compound; space group; case; method; remark; formation energy [eV]
Rh2CaO6; P-31m, #162; V_Rh[0] center, 27-atom simulation cell, with respect to the elemental phases; DFT-HSE06; doubtful: it includes the strain energy of another functional's geometry; 6.07
BaAg2Sn3; P6/mmm; neutral Ba vacancy, 36-atom cell, from the pure elements; DFT-HSE06; doubtful: it includes the strain energy of another functional's geometry; 2.70
Ag2BaSiSTe3; P1, #1; S_Si[0] center, 32-atom simulation cell, with respect to the elemental phases; DFT-HSE06; doubtful: it includes the strain energy of another functional's geometry; 2.90
double perovskite InNaCs2Br6; -; O_i[0] center, 30-atom simulation cell, with respect to the elemental phases; DFT-HSE06; doubtful: it includes the strain energy of another functional's geometry; 0.65